First-principles data

## Si0.5Ge0.5(100)-(2×1) with the dangling bond of every dimer atom saturated by one H, surface Si atom (bonded to Si and 2 Ge, and to O of the adsorbate; level with the adsorbate-free surface's top heavy atom) beside reacted tBuCOOH (turned into C5H11O2 (with H from the slab, on Si)), adsorbed at an areal density of 0.82/nm²
r²SCAN on r²SCAN+rVV10 geometries results
remark: one random arrangement of the alloy; other products may be lower
net Bader charge of the silicon atom in the ground state: 1.11 e
Bader atomic charge q(Si) in the core-hole final state, hole charge counted: 0.23 e

## amorphous Si3N4 with 4.3 NH2 and 4.3 NH per nm², surface Si atom (bonded to 4 N; 3.6 Å below the adsorbate-free surface's top heavy atom) beside intact adsorbed Mo(NMe2)4, coverage 0.86 per nm²
r²SCAN on r²SCAN+rVV10 geometries results
remark: one small patch, and a learned potential made the glass; the surface is metastable, as it has a lower form; partly dissociated, with a bond stretched by over 18%; a bond of the surface opens
net Bader charge of the silicon atom in the ground state: 3.06 e
Bader atomic charge q(Si) in the core-hole final state, hole charge counted: 2.97 e

## gaseous (3-aminopropyl)triethoxysilane (APTES), Si atom (bonded to 3 O and C), isolated molecule
r²SCAN on r²SCAN+rVV10 geometries results
net Bader charge of the silicon atom in the ground state: 3.10 e
Bader atomic charge q(Si) in the core-hole final state, hole charge counted: 2.92 e

## bare CoSi2(111), ending in a Si-Co-Si trilayer, surface Si atom (bonded to 3 Co and 2 Si, and to O of the adsorbate; level with the adsorbate-free surface's top heavy atom; one of 2 alike) beside intact adsorbed SO2, coverage 0.91 per nm²
r²SCAN on r²SCAN+rVV10 geometries results
net Bader charge of the silicon atom in the ground state: 1.13 e
Bader atomic charge q(Si) in the core-hole final state, hole charge counted: 0.31 e

## Ru(0001)-(2×2) with 0.25 ML of O in hcp sites, Si atom (bonded to F and 3 C) of intact adsorbed SiMe3F, adsorbed at an areal density of 0.99/nm²
r²SCAN on r²SCAN+rVV10 geometries results
net Bader charge of the silicon atom in the ground state: 2.90 e

## AlN (aluminum nitride) in P6_3mc, Al-site Si at an IDB* on the (10-10) plane, q = +1
DFT-r2SCAN results
Bader charge of Si at the site nearest the fault plane: 3.15 e
nearest-neighbour distance of Si at the site closest to the fault plane: 1.768 Å
Bader charge on Si in the bulk-like region far from the fault: 3.15 e
nearest-neighbor distance of Si far from the fault: 1.773 Å

## hydroxylated (-111) surface of monoclinic HfO2 with 2.3 terminal and 2.3 bridging OH groups per nm², Si atom (in C3H9Si; bonded to 3 C, and to O of the surface) of the adsorbed product of the step O-H* + SiMe3Cl → O-SiMe3* + HCl, adsorbed at an areal density of 0.76/nm²
r²SCAN on r²SCAN+rVV10 geometries results
remark: the product may have lower forms
net Bader charge of the silicon atom in the ground state: 2.91 e
Bader atomic charge q(Si) in the core-hole final state, hole charge counted: 2.26 e
Bader electrons gained by the adsorbate upon core-hole creation (overestimates the charge transfer): 0.24

## amorphous SiO2 with 4.1 OH per nm², Si atom (in Cl2Si; bonded to 2 Cl, and to 2 O of the surface) of the adsorbed product of the step O-H* + O-SiCl3* → (O)2SiCl2* + HCl (earlier: SiCl4 binds at O-H and loses Cl as HCl), coverage 0.69 per nm²
r²SCAN on r²SCAN+rVV10 geometries results
remark: one small patch, and a learned potential made the glass; the surface is metastable, as it has a lower form; the product may have lower forms
net Bader charge of the silicon atom in the ground state: 3.08 e
Bader atomic charge q(Si) in the core-hole final state, hole charge counted: 2.94 e
Bader electrons gained by the adsorbate upon core-hole creation (overestimates the charge transfer): 0.40

## amorphous SiO2 sandwiched between Ru(0001) electrodes with 1.1 additional O atoms/nm², Si atom (bonded to 3 O at 1.63 to 1.67 Å and 1 Si at 2.49 Å; 1.3 Å from the defect's centre; 4.4 Å into the amorphous SiO2 from the electrode's outer plane) at an O vacancy (3.8 Å into the amorphous SiO2 from the electrode's outer plane) in a stack
DFT-r2SCAN results
remark: one small model of the interface
ground-state net Bader charge on the silicon atom: 2.44 e
core-hole-induced increase in on-site electron occupation for bands within about 1 eV of E_F: 0.01

## Si(100)-(2×1), with one H on each dimer atom, Si atom (in Cl5Si2; bonded to 2 Cl and Si, and to Si of the surface) of the adsorbed product of the step Si-H* + Si2Cl6 → Si-Si(SiCl3)Cl2* + HCl (SiCl3 = trichlorosilyl), coverage 0.85 per nm²
r²SCAN on r²SCAN+rVV10 geometries results
remark: the product may have lower forms
net Bader charge of the silicon atom in the ground state: 1.33 e
Bader atomic charge q(Si) in the core-hole final state, hole charge counted: 0.34 e
Bader electrons gained by the adsorbate upon core-hole creation (overestimates the charge transfer): 0.62

## clean (100) surface of TiN, Si atom (in C3H9Si; bonded to 3 C, and to N of the surface) of reacted SiMe3Cl (split into C3H9Si (on N and Ti) and Cl (on Ti)), adsorbed at an areal density of 0.86/nm²
r²SCAN on r²SCAN+rVV10 geometries results
remark: other products may be lower
net Bader charge of the silicon atom in the ground state: 2.83 e
Bader atomic charge q(Si) in the core-hole final state, hole charge counted: 2.08 e
Bader electrons gained by the adsorbate upon core-hole creation (overestimates the charge transfer): 0.65

## clean (110) surface of NiAl, Si atom (bonded to O and 3 C) of intact adsorbed SiMe3(OMe), adsorbed at an areal density of 1.08/nm²
r²SCAN on r²SCAN+rVV10 geometries results
net Bader charge of the silicon atom in the ground state: 2.88 e